First-principles data

We ran mBEEF on Cr3PtN (space group #115) and found that its magnetic moment per atom is 0.00 μ_B/atom.
When Li2NiBr5 (space group #8) (+1.6% biaxial strain in the (010) plane) is calculated with DFT-HSE06, the magnetic moment per atom is 0.00 μ_B/atom.
When VTaMnGe (space group #216) (on the lattice of VCrMnGe) is calculated with SCAN (remark: doubtful: the cells may be in different spin or electronic states, so their differences needn't come from the stated change), the magnetic moment per atom is 0.63 μ_B/atom.
We ran MS-PBEl on HfTa2TiO8 (space group P2/m) (at 7.5 GPa) and found that its magnetic moment per atom is 0.15 μ_B/atom.